scalar-relativistic r2SCAN gives an isolated pair of neutral C and La atoms (lowest electronic state found, spin-unrestricted) a net unpaired electron count at an internuclear distance of 1.6 Å of 1. scalar-relativistic MP2 predicts that the isolated neutral O–W diatomic system (pair energy minus the sum of the isolated-atom energies, lowest state found) (remark: not checked against measurements) has an E_int at R = 0.6 Å of 468.0 eV and an E_int at R = 0.7 Å of 257.4 eV. DFT-LDA predicts that wurtzite Al0.75Sc0.25N with Zr on 12.5% of the cation sites and compensating vacancies on 4.17% of the cation sites (stress-free, one quasi-random Al28Sc12Zr6N48 cell) has a v_L along c at constant D of 8.04 km s⁻¹. transition-state theory on optB88-vdW//r2SCAN+rVV10 predicts that the reaction GaMe3 → GaMe2* + Me* (GaMe3 = trimethylgallium) at a full inhibitor layer of (dimethylamino)trimethylsilane (bound by SiMe3(NMe2) → SiC5H14N* + ½ H2; 2.0 per nm²) on clean molybdenum (110) surface (1.54 nm² periodic slab, gas held at 10 Pa) (remark: not checked against measurements; from a constrained structure, not a true saddle; the inhibitors move aside, over an unknown barrier; the product can fall back, so it assumes a further step that takes 1 s; the top may be a constrained point on the way into the layer; with estimated vibrations) has a log10(net TOF / s⁻¹) at 150 °C, without competing reactions of 3.6, a log10(net TOF / s⁻¹) at 250 °C, without competing reactions of 1.4 and a log10(net TOF / s⁻¹) at 350 °C, without competing reactions of -1.1. HSE06 on r2SCAN geometries predicts that a Ga atom (bonded to 4 O; 3.38 Å from the defect) at an O vacancy holding one H (charge -1; as H on metal; the missing O was bonded to 1 In and 2 Ga; nearest metals Ga at 1.7 Å, Ga at 1.8 Å, In at 2.5 Å, Ga at 3.4 Å and Zn at 3.4 Å) in amorphous InGaZnO4 (cooled at 270 K/ps) (remark: such values missed their lab check; a learned potential made the glass; metals trap two of the electrons, and in HSE06 such forms are almost never as stable as charge +1; includes a lasting rearrangement of the glass) has a ⁷¹Ga QCC (C_Q) of 13.1 MHz. RPBE + transition-state theory with a kT/h prefactor gives regular Hf-O bonding site near the all-amorphous interface of HfO2 on InGaZn4O7 (1.7 Å into the amorphous HfO2 from interface 2, total charge 0, reaction: Hf-O + H2 → Hf-H + H-O) (remark: one path at one site in one model; not checked against measurements) a log₁₀ of the forward reaction rate (s⁻¹) including zero-point energy at 125 °C of 9.9, a log₁₀ of the forward reaction rate (s⁻¹) including zero-point energy at 400 °C of 11.3, a base-10 logarithm of the reverse rate constant (s⁻¹) including zero-point energy at 125 °C of 7.3 and a base-10 logarithm of the reverse rate constant (s⁻¹) including zero-point energy at 400 °C of 9.8. PBE0-D3(BJ)//ωB97X-D3(BJ) predicts that O atom loss from gaseous MoOS to form MoS (remark: not checked against measurements) has a bond dissociation energy (BDE) at 0 K of 6.04 eV. LAK + Boltzmann transport with a constant relaxation time gives BaPtSb in P-6m2, hexagonal (cell and coordinates from the r²SCAN meta-GGA) (remark: the same calculation in r2SCAN missed its lab check on Hall coefficients for a constant mean free path; without dispersion, so weakly bound layers or chains may lie too far apart; so anisotropic that a polycrystal's value can lie far from the mean) an ordinary R_H at 295 K (H ∥ a, low-field limit, negative if electron-like) of 3.51 ×10⁻¹⁰ m³/C, an ordinary part of the weak-field Hall coefficient at 295 K for H//c (R_H < 0 if electron-like) of 6.93 ×10⁻¹⁰ m³/C and a directionally averaged low-field Hall coefficient R_0 at T = 295 K of 4.65 ×10⁻¹⁰ m³/C. ωB97M-V//ωB97X-D3(BJ) gives gaseous TaO(NH2) (name: amidooxotantalum) (remark: not checked against measurements; spin-contaminated) an IE_v of 7.37 eV, an adiabatic ionisation potential (AIP) of 7.28 eV, a VEA of 0.81 eV, an EA (adiabatic) of 1.00 eV and a vertical photodetachment energy of the anion of 1.27 eV. r2SCAN+rVV10//rev-vdW-DF2 predicts that the reaction CH* → C* + H* on Ni/Si-terminated NiSi(111) precovered with 7.8 Si per nm² (in-plane cell area 1.16 nm²) (remark: the same calculation in rev-vdW-DF2 missed its lab check on clean surfaces' barriers) has a transition-state energy relative to that on the clean surface, both referenced to the gas phase of 0.04 eV. LAK with a full core hole on r2SCAN geometries gives an O atom (neighbours Zn at 1.94 Å (which has 4 O), In at 2.13 Å (5 O), In at 2.27 Å (4 O), In at 2.38 Å (5 O); 3.78 Å from the defect) at an O vacancy (charge 0; the missing O was bonded to 2 In and 1 Ga; nearest metals In at 2.0 Å, In at 2.4 Å, Ga at 2.6 Å, Zn at 3.1 Å and In at 3.8 Å) in amorphous In-Ga-Zn oxide (In:Ga:Zn = 1:1:2) (1 eV broadening, energy scale calibrated to ZnO's measured peak) (remark: not checked against measurements; a learned potential made the glass) a maximum cross-section σ_max of the 1st of 3 O K-edge absorption peaks of 0.90 Mb, a σ_abs at O K-edge peak 2 of 3 of 0.68 Mb and an O K-edge absorption cross section at the 3rd of 3 peaks of 0.83 Mb. PBE0-D3(BJ)//ωB97X-D3(BJ) predicts that dissociative electron attachment to gas-phase Al(OAc)3 forming OAc⁻ and Al(OAc)2 (remark: not checked against measurements) has a thermochemical threshold E_th(0 K) of 2.68 eV. optB88-vdW//rev-vdW-DF2 gives Al(dmap)(CH3)2 adsorbed on Al-terminated θ-CuAl2(001) (dmap: 1-dimethylamino-2-propoxide) (remark: the same calculation in rev-vdW-DF2 missed its lab check on binding energies) an adsorption free energy in the harmonic approximation at 200 °C and 10 Pa of -0.30 eV, an adsorption free energy in the harmonic approximation at 300 °C and 10 Pa of -0.01 eV and an adsorption free energy in the harmonic approximation at 400 °C and 10 Pa of 0.28 eV. PW6B95-D3(BJ) on a saddle from the learned potential OrbMol-v2 gives the homogeneous gas-phase ligand metathesis InF3 + SiH3N(CH3)2 → In(N(CH3)2)F2 + SiH3F (remark: not checked against measurements; DFT didn't confirm this saddle) a singlet TS electronic energy with respect to the isolated reactants of -96.6 kJ mol⁻¹. B3LYP-D4/C-PCM with no outer waters predicts that the [Sn(C6H5N3)(OH)(H2O)2]⁺ cation in water (distorted seesaw, singlet, ligand bound by 1 ring N, protonated at ring N; ligand, in any protonation state: benzotriazole) has a bond distance d(O–H) for the H with the most positive atomic charge of 0.972 Å, an E_ZPE of 443.9 kJ mol⁻¹ and a coordination number of Sn of 4. scalar-relativistic r2SCAN predicts that the isolated neutral Li–Fe diatomic system (lowest electronic state located, positive if the negative end points away from Fe) has a dipole moment at R = 1.3 Å of -1.81 D, a dipole moment at R = 1.4 Å of -2.05 D, a dipole moment at R = 1.5 Å of -2.26 D, a dipole moment at R = 1.6 Å of -2.40 D, a dipole moment at R = 1.8 Å of -2.58 D and a dipole moment at R = 2 Å of -2.79 D.